Q: What does r2SCAN+rVV10 give for Sc-substituted wurtzite AlN (41.7% cation-site substitution) ((0001) thin film under -2% biaxial strain, one quasirandom Al₂₈Sc₂₀N₄₈ supercell, monodomain state) (remark: not checked against measurements)?
A: The elastic constant C11 is 311 GPa, the elastic constant C12 is 160 GPa, the elastic constant C13 is 141 GPa, the elastic constant C33 is 227 GPa and the elastic constant C44 is 85 GPa.

Task: estimate the r²SCAN result for N on Ga's site in wurtzite GaN (P63mc) (charge 0, C3v symmetry, local vibrational mode: the 3rd highest of 4 found about its light atoms, 2-fold degenerate, in a phonon gap) (remark: its lab check passed, but had no case like this; the structure may be metastable in r2SCAN; further local modes may be missing; may depend on the cell's size and k-points).
Answer: harmonic wavenumber 444 cm-1, harmonic wavenumber (from the fewer displacements used to compare functionals) 450 cm-1 and harmonic wavenumber (¹⁵N in place of ¹⁴N at the defect's N) 439 cm-1

Task: estimate the TASK on r2SCAN geometries result for heavily doped InAs (F-43m) with 3.12% substitution of In by Zn ([Zn] = 5.6×10²⁰ cm⁻³) (periodically arranged neutral impurities, cell dimensions from r2SCAN+rVV10 for the undoped crystal, no spin-orbit interaction) (remark: not checked against measurements).
Answer: Fermi level below the valence band edge (undoped host with as many holes in jellium) 0.187 eV

Task: estimate the r2SCAN ΔSCF result for an In atom (with a share of the trapped electrons; neighbours O at 2.10, 2.10, 2.14, 2.29 and 2.32 Å; nearest metal Ga at 2.99 Å; 2.0 Å from the defect) at an O vacancy (charge 0; the missing O was bonded to 3 In and 1 Zn; nearest metals In at 1.4 Å, In at 2.0 Å, In at 2.7 Å, Zn at 2.7 Å and Ga at 3.1 Å) in a-InGaZnO₄ (cooling rate 3 K/ps) (remark: not checked against measurements; a learned potential made the glass; it may ionize in a larger cell).
Answer: core-level In 3d binding-energy shift (relative to its element's mean in the defect-free film) -0.76 eV

Task: estimate the harmonic transition-state theory on rev-vdW-DF2 result for Si* + WOCl₄* → SiCl* + WOCl₃* on Si-terminated tetragonal WSi₂(112) (remark: this method missed its lab check on barriers; the saddle has no imaginary mode on a rigid slab; the barrier may be far too high, as the path may not begin at the reactant's lowest pose).
Answer: log10 of the forward rate constant in s⁻¹ (200 °C, per site at unit coverages) 7.1, log10 of the forward rate constant in s⁻¹ (300 °C, per site at unit coverages) 8.0 and log10 of the forward rate constant in s⁻¹ (400 °C, per site at unit coverages) 8.6

Q: What does LDA give for NaCl-type GaN with Lu substituting 33.3% of the cations (stress-free, Ga₃₂Lu₁₆N₄₈ SQS supercell, one configuration) (remark: not checked against measurements)?
A: The lattice constant a is 4.416 Å.

Q: What does HSE06-D3(BJ)//r2SCAN+rVV10 give for the etch step *AlCl + *O + HF(g) + H2O(g) → *AlCl-F + *O-H + H2O(g) (HF splitting its H-F bond over AlCl and O, with H2O as the proton's relay) on chlorinated α-Al2O3(0001), with 5.1 terminal Cl and 5.1 bridging OH per nm² (1.37 nm² cell) (remark: not checked against measurements; a barrierless path may exist; a higher saddle may lie on the way; the saddle covers only a later part of the step; the saddle covers only part of the step)?
A: The reverse barrier (from the adsorbed products) is 0.60 eV.

Q: What does r2SCAN+rVV10 give for Ir 3-atom cluster on α-cristobalite SiO₂(101) with 4.9 F per square nanometre (most favorable adsorption geometry found, cluster unreacted with the surface) (remark: this method missed its lab check; rests on an intact structure that is metastable against reacting with the surface)?
A: The energy per atom relative to the bulk metal is 4.42 eV and the binding energy per atom against free atoms (positive if bound) is 3.16 eV.